trigonal RuNiCu8Al2 in P3m1, Au_Ni center, on 1 of 4 sublattice sites by r2SCAN meta-GGA -> ΔE_sub 0.48 eV
cubic Mn4Fe3RuNi4Ga4 in P-43m by DFT-LDA -> ΔHf -0.15 eV/atom
B2 cobalt aluminide in Pm-3m, Mn_Al center, on 1 of 16 sublattice sites by DFT (PBEsol) -> ΔE_sub 1.31 eV
Sr2CuCrO3S in P4/nmm, Ni substituting for Cu, 25% Ni by DFT (PBEsol) -> calculated largest energy gap near the Fermi level 0.290 eV, calculated energy gap between occupied and unoccupied states 0.000 eV
Sn3GeSi10 in Cm by DFT-LDA -> density of states within about 0.4 eV of the Fermi energy 0.108 states/eV per atom
orthorhombic NbWMo2Se8 in Imm2, neutral W_Se center (site 2 of 4), 24-atom supercell, referenced to the pure elements by HSE06 hybrid DFT (remark: doubtful: it includes the strain energy of another functional's geometry) -> E_f 5.72 eV
Ta3Sn in Pm-3n, Ca substituting for Sn, 1 in 8 by rev-vdW-DF2 (remark: doubtful: it includes the strain energy of another functional's geometry) -> ΔE_sub 3.28 eV
orthorhombic HfSi2C3 in Imm2 by DFT (PBEsol) -> aggregate shear-wave velocity VS 3.296 km s⁻¹, elastic-constant Debye temperature TD 482.0 K